DFT results

1. fluorinated monoclinic HfO2(001) with 7.6 × 10¹⁴ bridging F atoms/cm², intact adsorbed RuO4, at a coverage of 0.95/nm²: r²SCAN on r²SCAN+rVV10 geometries (remark: one of several forms of this termination; the surface is metastable, as it has a lower form) shift of the vacuum level by the adsorbate (relative to the adsorbate-free surface) -0.48 eV
2. SiO2 (amorphous, 4.1 surface OH per nm²), adsorbed product of the step O-H* + (O)2Si(OEt)2* → (O)3Si(OEt)* + EtOH (earlier: Si(OEt)4 binds at O-H and loses OEt as EtOH, then the grafted group loses OEt as EtOH to another O-H), at a coverage of 0.69/nm²: r²SCAN on r²SCAN+rVV10 geometries (remark: one small patch, and a learned potential made the glass; the surface is metastable, as it has a lower form; the product may have lower forms) shift of the vacuum level by the adsorbate (relative to the adsorbate-free surface) -0.10 eV
3. surface-hydroxylated anatase TiO2(001) (4.7 OH_t/nm²), intact adsorbed pyridine, at a coverage of 0.78/nm²: r²SCAN on r²SCAN+rVV10 geometries (remark: the real surface's full reconstruction is left out) shift of the vacuum level by the adsorbate (relative to the adsorbate-free surface) -0.87 eV